(11-20)-oriented CsRbAuCl surface (space group R3m), t_film = 12.0 Å / DFT (r2SCAN) / specific surface energy 0.21 J/m²